First-principles data

YbSiO2(OH)2 (P2_1/c) by r²SCAN+rVV10 => n(Yb 5d) per atom summed over filled states 0.7, VBM-referenced center of mass of the occupied Yb 5d partial DOS -7.66 eV, n(Yb 4f) per atom summed over filled states 13.9, VBM-referenced center of mass of the occupied Yb 4f partial DOS -0.10 eV, n(H 1s) per atom summed over filled states 0.1, VBM-referenced center of mass of the occupied H 1s partial DOS -9.14 eV
ordered Cs0.5Li0.5GaH4 (R-3) by r²SCAN => in-plane electron effective mass m*ab 0.59 mₑ, me*[001] 0.66 mₑ